First-principles data

Crystal & Space group & Theory & Result \\
\hline
Sc2MnSi2 & P4/mbm & DFT (r2SCAN) & product of resistivity and electron mean free path along the least favourable axis 25.6 ×10⁻¹⁶ Ω m² \\
Mo6Ni6C & Fd-3m & DFT (r2SCAN) & nearest-neighbour Mo–C distance 2.16 Å; nearest-neighbour Ni–Ni distance 2.34 Å \\
RbCoSeCl6 & P1 & r2SCAN+U+rVV10 & hole eff. mass (2° from [10−1]) 2.5 m0 \\
francium lanthanum fluoride FrLa3F10 & Fm-3m & DFT (r2SCAN) & volume per atom 17.2 A^3/atom \\
Ta-Rh-Pt compound Ta2Rh2Pt & C2/m & DFT (r2SCAN) & N(EF) 0.67 per eV per atom \\
KNa2AlP2 & Ibam & r2SCAN+rVV10 & nearest-neighbour Al–P distance 2.41 Å; nearest-neighbour Na–P distance 2.80 Å; nearest-neighbour K–K distance 3.09 Å \\
Ag4RhF7 & C2/m & DFT (r2SCAN) & Bader volume averaged over Ag sites 18.2 Å^3; Bader volume averaged over Rh sites 11.5 Å^3; Bader volume averaged over F sites 12.0 Å^3 \\
Ni6Zn5Ga & P2/m & DFT (r2SCAN) & electron occupation of the 4p subshell per gallium atom 3.0; barycentre of the filled part of the Ga 4p band referenced to the Fermi energy -4.44 eV \\
CaTiO(PO4) & C2/c & r2SCAN+U shifted to the HSE06 gap & index of refraction for 589 nm light polarized perpendicular to the bc-plane 1.74; refractive index along the b axis at 589 nm 1.81; refractive index for 589 nm light polarised parallel to the c-axis 1.93 \\
Y-Ag-Zn-Ga compound Y2AgZn4Ga3 & P-4m2 & DFT (r2SCAN) & volume per atom 18.3 A^3/atom \\
Mg-In-Al compound Mg6In2Al & C2/c & DFT (r2SCAN) & product of resistivity and electron mean free path along the least favourable axis 13.2 ×10⁻¹⁶ Ω m² \\
potassium iron bromide K6Fe3Br14 & P1 & r2SCAN+U+rVV10 & hull distance 7 meV atom⁻¹; theoretical density 3.43 g cm⁻³ \\
thallium lead plutonium oxide Tl4PbPu3O12 & Im-3m & DFT (r2SCAN) & hull distance 92 meV atom⁻¹; cohesive energy 4.74 eV per atom; theoretical density 9.83 g cm⁻³; formation energy per atom including spin-orbit coupling -2.001 eV per atom \\
Sc8Fe2Au & C2/m & DFT (r2SCAN) & ⟨q_Bader⟩(Sc) 1.17 e; ⟨q_Bader⟩(Fe) -3.13 e; ⟨q_Bader⟩(Au) -3.11 e \\
double perovskite La2MnCrO6 & - & r2SCAN+U & m*h,b 0.87 m0; hole mass along the a-axis 0.90 m0 \\
C12H12N2S2 & P2_1/c & r2SCAN+rVV10 & electron density-of-states effective mass 4.5 m0; effective density of states in the conduction band at 300 K 2.4e+20 per cm³; energy offset of the second conduction band from the first 0.00 eV; mh* 3.9 m0; hole DOS effective mass 6.0 m0; hole effective density of states (Nv) at 300 K 3.7e+20 per cm³ \\